## strontium bromide (SrBr₂) (P4/n)
an estimate of Eu²⁺'s light (r2SCAN+U ΔSCF and a learned potential's force constants) results
estimated energy difference between the Eu(II) absorption and emission maxima: 0.12 eV
predicted full width at half maximum of Eu²⁺ emission at room temperature: 132 meV